Computed values

IrCuAl4 [I422] by PET-OMAD-S (machine-learned potential) => lowest optical-branch frequency at the BZ center (negative for an imaginary mode) 114.9 cm⁻¹